At the HSE06 hybrid DFT level, ordered Sr$_{0.5}$Ca$_{0.5}$Cu$_2$O$_2$ [I-4m2] shows an energy of mixing from SrCu2O2 and CaCu2O2 in the I41/amd structure of 6.730 meV/atom.